PtAl2 (Fm-3m), fluorite-type structure, under a constant hydrostatic tension of 2 GPa, in shear on (001) along [110], other stresses relaxed, stress and strain counted from the hydrostatic state; DFT-r2SCAN (remark: past the first instability in r2SCAN); bond length d of the most stretched Al–Al pair at a shear strain of 35% 3.517 angstrom; bond length d of the most stretched Al–Al pair at a shear strain of 38.5% 3.541 angstrom; bond length d of the most stretched Al–Al pair at a shear strain of 42% 3.546 angstrom; bond length d of the most stretched Al–Al pair at a shear strain of 43.8% 3.545 angstrom; bond length d of the most stretched Al–Al pair at a shear strain of 45.5% 3.545 angstrom